Calculations on Os on Hf's site in monoclinic HfO2 in P21/c (charge +3, spin 1/2, about C1 symmetry, nucleus: Os with 7 O at 1.83 to 2.16 Å, part of the defect and with the most spin) with HSE06 hybrid DFT yield a net spin on the atom (in its Voronoi cell) of 0.667 electrons, a net s spin on the atom (in its PAW sphere) of 0.037 electrons, a net p spin on the atom (in its PAW sphere) of 0.007 electrons, a net d spin on the atom (in its PAW sphere) of 0.671 electrons and a net f spin on the atom (in its PAW sphere) of -0.010 electrons. Calculations on the Au_{Si} defect in 4H-carborundum (4H polytype, charge 0, spin 3/2, on the hexagonal site of Si, about C3v symmetry, nucleus: Si with 4 C at 1.85 to 1.89 Å, 3.11 Å from the atom with the most spin, mean of 6 alike) with DD-PBE0 on HSE06 geometries yield a net spin on the atom (in its Voronoi cell) of 0.019 electrons.